Computed values

With PBE+D3(BJ), we obtain for tetragonal In2Zn (I4/mcm) (+2.4% uniaxial deformation along [001], cell otherwise fixed) a near-Fermi-level density of states (DOS, window half-width ≈ 0.2 eV) of 0.405 states/eV per atom.